Simulation summary

TASK on r²SCAN geometries run on BP:C (F-43m, N_C = 6.7×10²⁰ cm⁻³, 1.56% of B sites), periodic array of neutral dopants, at the undoped r2SCAN lattice, no spin-orbit coupling (remark: not checked against measurements) finished: Fermi level above the conduction band edge (undoped host with as many electrons in jellium) = 0.199 eV
DFT-r2SCAN run on interstitial C near the interface of Al2O3 on 4H-SiC(0001), 1.1 Å into the amorphous Al2O3 from interface 1, the Si face, (0001), of 4H-SiC against Al2O3, bonded to 1 Al + 2 O at charge +2, bonded to 3 Al + 1 O at charge -2 (remark: one site in one model; includes a wider rearrangement of the stack; the defect moves or rebonds away from this site; not converged with the cell's size; its depth differs with its charge; the same calculation in HSE06 missed its lab check) finished: effective correlation energy U (charge -1) = -0.66 eV
PBEsol on HSE06 geometries run on ZrHfO₄ (#7), defect pair of aluminum substituting for zirconium and an oxygen vacancy (Al_Zr–V_O), polar orthorhombic phase, Hf and Zr in alternate (001) planes, charge 0, spin 1/2, on the O site with 2 Hf and 2 Zr at a mean 2.19 Å, about C1 symmetry, nucleus: O with 2 Hf at 2.11 to 2.19 Å and 2 Zr at 2.19 to 2.36 Å, 4.11 Å from the atom with the most spin (remark: the sign means little, as η is near 1) finished: quadrupole coupling eQVzz/h of ¹⁷O = 1.13 MHz
r²SCAN + transition-state theory run on an O vacancy in amorphous In-Ga-Zn oxide (In:Ga:Zn = 1:3:2), 168-atom sample no. 2 (remark: a learned potential made the glass; not checked against measurements) finished: log10 of the diffusivity's Arrhenius prefactor in cm²/s (charge +2, 100 to 400 °C) = -0.6
HISS run on Ga dangling bond (backed by two As and one O) with added OH near the interface of Al2O3 on Ga-terminated GaAs(001), 0.7 Å into the GaAs from interface 1, the upper cation-terminated (001) face of GaAs against Al2O3 (remark: one site in one model; the site was built around H, so may be tight; a lower structure may be missing; the passivant also bonds to other atoms; its depth differs with its charge; not checked against measurements) finished: passivation reaction energy (negative if exothermic) exchanging atoms with O2 molecules and H2 molecules (Fermi level at mid-gap of GaAs) = -4.12 eV, passivation reaction energy (negative if exothermic) from H2O, releasing 1/2 H2 (Fermi level at mid-gap of GaAs) = -1.36 eV
DFT-PBEsol run on polar orthorhombic (Pca21) ZrO₂, clamped to the polar phase's (011) plane at +3% biaxial strain, in its own lowest orientation (remark: not checked against measurements) finished: energy relative to the polar Pca21 film = 0.0 meV per formula unit
r²SCAN on r²SCAN+rVV10 geometries run on bare cubic TaN(100), distorted, N atom (bonded to 2 C and Zr, and to Ta of the surface; N-C 1.47 Å, N-Zr 2.19 Å, N-surface Ta 2.31 Å) of intact adsorbed ZrCp(NMe2)3, coverage 0.65 per nm² (remark: the thin slab distorts; the surface is metastable, as it has a lower form) finished: Bader charge of N (ground state) = -1.29 e, Bader charge of N (with the core hole, counting its charge) = -1.22 e, adsorbate's gain of Bader electrons with the core hole (which overstates the charge transfer) = 0.71
r²SCAN molecular dynamics run on α-cristobalite SiO₂ (101), 4.9 OCH₃ nm⁻², one impact of a neutral 25 eV Ar atom, incident along the normal, aimed at a point 0.1 Å from the highest Si atom, on a line that passes 1.24 Å from H 1.9 Å above the top and 1.33 Å from C 0.8 Å above the top, slab at 0 K, depths below the host's highest atom, negative above it (remark: the total energy wasn't well conserved; one trajectory, not a mean) finished: kinetic energy of the slab (at 1.2 fs) = 0.00 eV, kinetic energy of the slab (at 7.1 fs) = 0.00 eV, kinetic energy of the slab (at 13 fs) = 0.04 eV, kinetic energy of the slab (at 19 fs) = 0.58 eV, kinetic energy of the slab (at 25.2 fs) = 2.23 eV, kinetic energy of the slab (at 33 fs) = 5.53 eV
rev-vdW-DF2 run on the reaction SiFCH3* → SiCH3* + F* on Ni/Si-terminated NiSi(010) (axes b < a < c) finished: Si-F distance in the transition state (breaking bond) = 1.72 Å, magnitude of the transition state's imaginary frequency (rigid slab) = 61 cm-1, net Bader charge on the adsorbate in the transition state = 0.05 e, zero-point correction to the forward barrier = -0.01 eV
DFT-r2SCAN run on BN (P63mc), wurtzite structure, in shear on (0001) along [2-1-10], other stresses relaxed finished: strain normal to the plane (at 1.4% shear strain) = 0.0 %, strain normal to the plane (at 3.5% shear strain) = 0.0 %, strain normal to the plane (at 7% shear strain) = 0.1 %, strain normal to the plane (at 10.5% shear strain) = 0.3 %, strain normal to the plane (at 14% shear strain) = 0.5 %, strain normal to the plane (at 17.5% shear strain) = 0.8 %
DFT-HSE06 run on a Ge vacancy near the interface of SiO2 on Si0.5Ge0.5(001) strained to Si, 6.4 Å into the Si0.5Ge0.5 from interface 1, at a site bonded to 2 Ge + 2 Si (remark: one site in one model; this method missed its lab check) finished: isotropic Si-29 hyperfine coupling of the atom with the most spin (charge state -3) = -354.1 MHz
PW6B95-D3(BJ)//ωB97X-D3(BJ) run on reactant complex of the gas-phase ligand exchange Ti(N(CH3)2)2Cl2 + BH3 → TiH(N(CH3)2)Cl2 + BH2N(CH3)2, singlet (remark: not checked against measurements) finished: enthalpy at 298 K relative to the separated reactants = -67.9 kJ/mol
harmonic transition-state theory on r²SCAN+rVV10//rev-vdW-DF2 run on dissociation of adsorbed H₂ into 2 adsorbed H on Ru(0001) precovered with 3.1 N,N'-dimethylacetamidinate per nm², 1.59 nm² cell, Me-amd: N,N'-dimethylacetamidinate (remark: the same calculation in rev-vdW-DF2 missed its lab check on clean surfaces' barriers; an adsorbed state may be short-lived; no saddle was found on the path) finished: log10 of the forward rate constant in s⁻¹ (200 °C) = 13.0, log10 of the forward rate constant in s⁻¹ (300 °C) = 13.1, log10 of the forward rate constant in s⁻¹ (400 °C) = 13.1
r²SCAN+rVV10 run on wurtzite-type GaN with calcium substituted on 8.33% and zirconium on 8.33% of the cation sites, (0001) film at 0% biaxial strain, one quasi-random Ga40Ca4Zr4N48 cell, lowest unconstrained path found for polarization reversal in 48 formula units (remark: not checked against measurements) finished: switching barrier = 93.8 meV per formula unit
r²SCAN+rVV10 run on hydroxylated monoclinic HfO₂ (1̄11) facet with 2.3 terminal OH and 2.3 μ-OH groups per nm², O atom (in C6H15O3Ti; bonded to H and Ti, and to Hf of the surface) of the adsorbed product of the step O-Ti(OiPr)3* + H2O → O-Ti(OH)(OiPr)2* + iPrOH (earlier: Ti(OiPr)4 binds at O-H and loses OiPr as iPrOH), coverage 0.76 per nm² (remark: the product may have lower forms) finished: bond length O-H = 0.96 Å, bond length O-Ti = 1.98 Å, bond length O-Hf (to the surface) = 2.15 Å, height above the adsorbate-free surface's top heavy atom = 0.4 Å
harmonic transition-state theory on RPBE//rev-vdW-DF2 run on HCHO(ads) → CH₂(ads) + O(ads) on Al-terminated D023-ZrAl₃(110) finished: log10 of the forward rate constant in s⁻¹ (200 °C) = 3.7, log10 of the forward rate constant in s⁻¹ (300 °C) = 5.3, log10 of the forward rate constant in s⁻¹ (400 °C) = 6.4, log10 of the backward rate constant in s⁻¹ (300 °C, per site at unit coverages) = -10.0, log10 of the reaction probability per collision from the gas (300 °C) = -0.4
DFT-HSE06 run on beta-Si₃N₄, defect pair of a silicon-on-nitrogen antisite and titanium substituting for silicon (Si_N–Ti_Si), charge 0, spin 1/2, on the N site with 3 Si at a mean 1.73 Å, about Cs symmetry, nucleus: Si with 3 N at 1.78 to 1.79 Å, 2.5 Å from the atom with the most spin finished: net spin on the atom (in its Voronoi cell) = -0.020 electrons, net s spin on the atom (in its PAW sphere) = -0.008 electrons, net p spin on the atom (in its PAW sphere) = -0.008 electrons
DFT-r2SCAN run on cubic TiC (#225), O bound to the Ti vacancy, O next to 5 Ti and 2 C, host C displaced off the lattice sites (remark: not checked against measurements; the lone vacancy reconstructs, with host C displaced off the lattice sites) finished: binding energy of interstitial O to the vacancy (positive if they attract, without zero-point energy) = 3.98 eV, binding energy of interstitial O to the vacancy (positive if they attract, with zero-point energy) = 3.97 eV
ωB97M-V//r²SCAN+rVV10 run on (100) surface of β-ZrF₄, reaction Zr(tfac)4* → Zr vacancy + Zr(tfac)4(g) (tfac = trifluoroacetylacetonate) at a top Zr atom (originally bonded to 6 F), 1.54 nm² cell (remark: not checked against measurements; a state may be metastable; crowded by its periodic images) finished: desorption energy of the etch product = 3.38 eV
DFT-PBEsol run on surface-hydroxylated α-Al₂O₃(0001) with bridge-bonded OH at an areal density of 15.3 nm⁻², band of the O-H stretch of hydrogen-bonded OH bonded to two Al (2 modes per cell) at the reacting site before the step O-H* + HfBr4 → O-HfBr3* + HBr, 1.4 nm² cell (remark: not checked against measurements; rough, from few k-points) finished: infrared intensity (per cell, summed over both in-plane directions) = 1400 km/mol
HSE06 on r²SCAN geometries run on amorphous In-Ga oxide (In:Ga = 1:5), O atom (neighbours Ga at 1.84 Å (which has 4 O), Ga at 1.88 Å (5 O), In at 2.09 Å (4 O); 2.92 Å from the defect) at an O vacancy with one H 3.9 Å away (charge 0; as H on metal; the missing O was bonded to 1 In and 2 Ga; the metals nearest to the vacant site are Ga at 1.8 Å, In at 1.8 Å, Ga at 2.3 Å, In at 3.3 Å and Ga at 3.5 Å) (remark: not checked against measurements; a learned potential made the glass; this form is never the stable one in HSE06) finished: isotropic ¹⁷O hyperfine coupling = -53.0 MHz, principal ¹⁷O hyperfine value (smallest in size) = -41.3 MHz, principal ¹⁷O hyperfine value (middle in size) = -41.5 MHz, principal ¹⁷O hyperfine value (largest in size) = -76.1 MHz
transition-state theory with Eckart tunneling on ωB97M-V//ωB97X-D3(BJ) run on gas-phase oxidative addition of CH₃CH₂I to RuCl₂(CO)₂ to form Ru(C₂H₅)Cl₂I(CO)₂ (remark: this method missed its lab check on rates; may be far slower at low pressure; backside and radical paths weren't searched) finished: log10 of the reaction probability per collision (100 °C, high-pressure limit) = -10.8, log10 of the reaction probability per collision (200 °C, high-pressure limit) = -9.8, log10 of the reaction probability per collision (300 °C, high-pressure limit) = -9.2, log10 of the reaction probability per collision (400 °C, high-pressure limit) = -8.7
transition-state theory on PBE0-D3(BJ) on r²SCAN+rVV10 geometries run on amorphous SiO2 with one OH group to six Si (modelled as Si36O75H6), one Cl2 molecule (remark: not checked against measurements; the glass is a bond-switching model; uncertain by an order of magnitude or more; a real film may be far more permeable; in some cells a lower path may be missing, or counted from a lower form of the glass) finished: log10 of the permeability in mol/(m s Pa) (dilute gas, 200 °C, median over 5 cells) = -30.6, log10 of the permeability in mol/(m s Pa) (dilute gas, 400 °C, median over 5 cells) = -26.0
r²SCAN ΔSCF on r²SCAN+rVV10 geometries run on In₀.₅Ga₀.₅As(110) (clean surface), C atom (bonded to O and 2 C, and to As of the surface) of intact adsorbed hexafluoroacetylacetone (enol), coverage 0.69 per nm² (remark: not checked against measurements; the alloy is an ordered stand-in) finished: core-level C 1s binding-energy shift (relative to C bonded to O and 2 C in gaseous Hhfac, 1.31, 1.36 and 1.52 Å from its heavy neighbours) = -2.77 eV, initial-state part of the C 1s shift (relative to C bonded to O and 2 C in gaseous Hhfac, 1.31, 1.36 and 1.52 Å from its heavy neighbours) = -0.39 eV, final-state (screening) part of the C 1s shift (relative to C bonded to O and 2 C in gaseous Hhfac, 1.31, 1.36 and 1.52 Å from its heavy neighbours) = -2.38 eV
TASK run on a Ge dangling bond (backed by three Ge) near the interface of GeO2 on Ge(110), 0.7 Å into the Ge from interface 2 (remark: one site in one model; shallow levels aren't counted) finished: stable charge with the Fermi level at the VBM of Ge = 0.00 e, stable charge with the Fermi level at the CBM of Ge = -1 e
DFT-r2SCAN run on In-Ga-O in the amorphous phase (In:Ga at. ratio 1:2), Ga atom (bonded to 4 O at 1.80 to 1.87 Å), defect-free, quenched sample 7 (remark: such values missed their lab check; a learned potential made the glass; the sign means little, as η is near 1) finished: quadrupole coupling C_Q of ⁷¹Ga = 11.8 MHz, field-gradient asymmetry η = 0.96
DFT (LDA) run on bilayer of MoSiGeN4 (N-Ge-N-Mo-N-Si-N from the bottom) on MoSi2N4 in AbBcBbA CaAbAaC stacking, sites lettered from the bottom, anions in capitals, strained to a common lattice (remark: not checked against measurements) finished: energy relative to AbBcBbA BcCaCcB stacking = 5.38 meV per unit cell, interlayer spacing between the facing atomic planes = 2.952 Å, electrostatic potential step (vacuum above minus below) = 473.7 mV, interlayer shear mode of rigid layers = 15.4 cm-1, interlayer breathing mode of rigid layers = 26.9 cm-1
RPBE//r²SCAN+rVV10 run on ZnF₂(110) + 1 ZnF₂ unit, reaction Zn* + F* + Si(CH3)3(OCH3)(g) → Zn(OCH3)* + SiF(CH3)3(g) at the added Zn atom (originally bonded to 5 F), 1.65 nm² cell (remark: not checked against measurements) finished: reaction energy of the ligand's uptake = -0.27 eV
TASK on r²SCAN geometries run on As-doped ZnO (P63mc, 1.39% of Zn sites substituted, 5.9×10²⁰ cm⁻³), periodic array of neutral dopants, at the undoped r2SCAN lattice, site symmetry m, no spin-orbit coupling (remark: not checked against measurements; another form is close in energy, and other methods may prefer it) finished: calculated mean energy of the impurity band in the gap (above the valence band edge) = 0.36 eV, calculated bottom of the impurity band in the gap (above the valence band edge) = 0.30 eV, calculated top of the impurity band in the gap (above the valence band edge) = 0.38 eV, filling of the impurity band in the gap = 100 %, share on As of the impurity band in the gap = 12 %, share on As's neighbors of the impurity band in the gap = 63 %
DFT-HSE06 run on zincite (ZnO), iridium substituting for zinc (Ir_Zn), charge 0, spin 3/2, about C3v symmetry, nucleus: Zn with 4 O at 1.96 to 1.98 Å, 3.26 Å from the atom with the most spin, mean of 6 alike (remark: the isotropic part lacks core polarization) finished: isotropic ⁶⁷Zn hyperfine coupling a = -1.40 MHz, axial ⁶⁷Zn hyperfine coupling b (A∥ = a + 2b) = -0.19 MHz
HISS run on interstitial H near the interfaces of the Si(110)/SiO₂/HfO₂ stack, 1.2 Å into the Si from interface 1, the upper (110) face of Si against SiO2, bonded to 1 O at charge +1, bonded to 1 Si at charge -1 (remark: one site in one model; shallow levels aren't counted; its depth differs with its charge) finished: stable charge with the Fermi level at the VBM of Si = 1 e, stable charge with the Fermi level at the CBM of Si = -1 e
rev-vdW-DF2 run on O loss from MoO₂* to give MoO* and O* on the Si-terminated (110) facet of Mo₃Si already carrying 14.8 Si adatoms per nm², 1.35 nm² cell (remark: the layer has a lower arrangement that the search missed; the saddle has no imaginary mode on a rigid slab; the surface itself rearranges; a lower path, on which other bonds change too, may exist; the barrier may be too low, as DFT didn't follow the whole path) finished: Mo-O distance in the transition state (breaking bond) = 2.96 Å, net Bader charge on the adsorbate in the transition state = -1.46 e, zero-point correction to the forward barrier = -0.01 eV